Calculated properties

DFT-r2SCAN predicts that Ba3PtZrS6 (barium platinum zirconium sulfide) (Cc, No. 9) has a mass per unit volume of 5.06 g/cm^3, an energy relative to competing phases of 30 meV per atom and a cohesive energy E_c of 5.14 eV/atom.
DFT-HSE06 predicts that RbScTeSe (R3m, No. 160) has a calculated direct band gap of 2.39 eV and a calculated electronic band gap E_g with SOC included of 1.39 eV.
SCAN gives LiY2Ru intermetallic (P4/mbm, No. 127) a net spin moment of 0.00 μ_B/atom.
DFT-r2SCAN predicts that Ni2IrPt2 intermetallic (P2/m, No. 10) has a shear elastic modulus of 116 GPa and a Young modulus of 303 GPa.
DFT-HSE06 gives KTaMoO6 (potassium tantalum molybdenum oxide) (P2, No. 3) a calculated bandgap of 3.30 eV.
DFT-r2SCAN predicts that silver tetrafluoroborate (AgBF4) (I-4, No. 82) has a mass per unit volume of 4.49 g/cm^3, an energy relative to competing phases of 28 meV per atom and a cohesive energy E_c of 4.55 eV/atom.
r²SCAN+rVV10 predicts that Ba5Bi3O (barium bismuth oxide) (I4/mcm, No. 140) has a volume of 38.3 Å³ per atom.
DFT-r2SCAN predicts that Y2ThRu intermetallic (Pnma, No. 62) has an E_form of -0.36 eV/atom.
r²SCAN+rVV10 gives In2SbAs (I-42d) an E_form of -0.27 eV/atom.
DFT-HSE06 gives Sr2Mo3O8 (R3m) a volume of 13.2 Å³ per atom.
r²SCAN+rVV10 gives the (010) surface of K2NaAlAs2 (potassium sodium aluminum arsenide) (Ibam, No. 72) an IP of 2.10 eV.
HSE06 with spin-orbit coupling gives LiIn5Se4S4 (F-43m, No. 216) a HSE06 direct–fundamental gap difference including SOC of 0.09 eV and a decrease in the HSE06 bandgap on including SOC of 0.07 eV.
DFT-r2SCAN gives cubic CaMn7O12 a shear elastic modulus of 91 GPa and a Young modulus of 238 GPa.
r²SCAN+rVV10 predicts that rhodium monotelluride (RhTe) (P2_1/c, No. 14) has a net spin moment of 0.00 μ_B/atom.
r²SCAN+rVV10 predicts that CaPbS2 (I41/amd) has a shear elastic modulus of 35 GPa and a Young modulus of 89 GPa.
DFT-r2SCAN gives Ir2BeSi (iridium beryllium silicide) (P2_1, No. 4) a bulk modulus K of 244 GPa.
DFT-HSE06 gives Ca2PCl (Fd-3m) a calculated direct band gap of 2.39 eV, a mass per unit volume of 2.36 g/cm^3 and an energy relative to competing phases of 17 meV per atom.
DFT-r2SCAN predicts that WCoSi (tungsten cobalt silicide) (Pnma, No. 62) (remark: the magnetic order is undecided) has a largest atomic magnetic moment of 0.37 μ_B, a magnetisation μ_0M of 0.00 T, a modulus of the electron spin polarization P(E_F) of 0.00 % and an energy of the lowest non-ferromagnetic order relative to the ferromagnetic state of -2 meV per magnetic atom.
DFT-r2SCAN gives Zr4Mn3Fe2Ni2Ru (Amm2, No. 38) a mass per unit volume of 7.63 g/cm^3, an energy relative to competing phases of 78 meV per atom, a cohesive energy E_c of 5.04 eV/atom and a N(E_F) of 0.60 per eV per atom.
r²SCAN+rVV10 predicts that Cu3In5As2Se6 (I-43m, No. 217) has a volume of 25.2 Å³ per atom.
DFT-r2SCAN gives GaAs3O9 (110) (P2_1/c, No. 14) a specific surface energy of 0.72 J/m2.
DFT-HSE06 predicts that Cr3BO6 (Pnma) has a calculated bandgap of 4.20 eV.
DFT-HSE06 gives KBeSb (potassium beryllium antimonide) (P6_3/mmc, No. 194) a calculated direct band gap of 1.69 eV, a calculated electronic band gap E_g with SOC included of 1.18 eV, a mass per unit volume of 3.39 g/cm^3 and an energy relative to competing phases of 18 meV per atom.
DFT-HSE06 gives Cs2Pb2O3 (Cmcm) a calculated bandgap of 2.55 eV.